DFT results

Boltzmann equation in the hybrid HSE06 run on CuHg2BS4 in I-4 finished: off-diagonal share of the phonon thermal conductivity at 300 K calculated with HSE06 = 12.46 %, HSE06 Boltzmann-transport lattice thermal conductivity anisotropy (highest/lowest direction) at 300 K = 1.26, κ_L along the lowest-κ direction at 300 K (HSE06, BTE) = 0.94 W/(m·K), mode-averaged phonon linewidth normalized by frequency at 300 K with the HSE06 hybrid functional = 4.5 %, direction-averaged lattice thermal conductivity κ_lat at 300 K from the HSE06 phonon BTE = 1.10 W/(m·K)